crystal; space group; system; functional; remark; result
InAl2P3; Pmm2; (010)-plane biaxial strain: -3.6%, cell clamped out of plane; DFT-PBE; doubtful; "direction-averaged optical dielectric constant 8.822; directionally averaged long-wavelength refractive index 2.970"
Ca3CrMnO6; R-3c; -; PBE+U; -; mean atomic volume 12.2 Å³/atom
Ti2Ta2NbRu5; P4/mmm; -; SevenNet-0 (machine-learned potential); -; ΔHf -0.51 eV/atom
Al3PAsSb; P3m1; +2% [11-20] uniaxial strain, lateral dimensions fixed; DFT-PBE; -; "E_strain 3.445 meV per atom; uniaxial stress (+ tensile, − compressive) 2.239 GPa"
HfF2I2; Cmmm; at 1.5 GPa; HSE06@PBE; -; theoretical minimum direct energy gap 2.866 eV
Rb2PbCdCl6; P4/mmm; at 3 GPa; DFT-PBEsol; -; "cell parameter a 5.295 angstrom; cell length c 10.36 angstrom; mass per unit volume 4.020 g/cm³; mean NN distance 2.772 angstrom; minimum first-shell distance around Cl 2.450 angstrom; longest Cl bond length in the first coordination shell 2.648 angstrom"
Cu2NiO4; Imma; biaxially strained by -1% in the (001) plane; PW91; -; mean atomic volume 10.1 Å³/atom
ordered Hf0.25Zr0.75N; P-6m2; -; DFT (LDA); doubtful: it includes the strain energy of another functional's geometry; ΔHf -2.38 eV/atom
CdPO3; R3; +2.4% [0001] uniaxial strain, lateral dimensions fixed; DFT-PBEsol; -; "mean NN distance 1.693 angstrom; minimum first-shell distance around O 1.494 angstrom; longest O bond length in the first coordination shell 1.620 angstrom"
CdCu2O3; P3m1; (0001)-plane biaxial strain: +1.6%, cell clamped out of plane; SevenNet-l3i5 (machine-learned potential); -; "E_strain 5.365 meV per atom; mean in-plane stress (negative in compression) 3.917 GPa"
MgCr7O12; Im-3; -; PBE+U; -; cell parameter a 7.443 angstrom
L12 Pt3In; Pm-3m; +1.6% biaxial strain in the (111) plane; revPBE; -; "total density of states (TDOS) at EF 0.788 states/eV per atom; Fermi-surface average of vF 3.917 10⁵ m/s"
BaTi2HfO6; P4/mmm; -; SevenNet-0 (machine-learned potential); -; mean atomic volume 12.2 Å³/atom
SrAl2PbO6; P4/mmm; -; DFT-r2SCAN; -; density of electronic states g(E) within roughly 0.2 eV on either side of the Fermi level 0.512 states/eV per atom
half-Heusler ScPdSb; F-43m; +2.25% biaxial strain in the (110) plane, other dimensions held; DFT-PBEsol; -; "mean NN distance 2.751 angstrom; minimum first-shell distance around Sc 2.749 angstrom; longest Sc bond length in the first coordination shell 2.782 angstrom"
RuNiAl2; P4/mmm; +0.8% uniaxial strain along [001]; PET-OMat-S (machine-learned potential); -; mean atomic volume 12.9 Å³/atom